When an atomically thin sheet of ordered In0.5Ga0.5S is calculated with PBEsol+D3(BJ) (remark: doubtful), the electron affinity χ is 4.56 eV.
When an atomically thin sheet of MoTe2 (two layers, turned 180°, Te over Te) is calculated with rev-vdW-DF2, the electron affinity χ is 4.01 eV.
When a sheet of InS (two layers, turned 180°, S over In) is calculated with vdW-DF-cx, the electron affinity χ is 4.57 eV.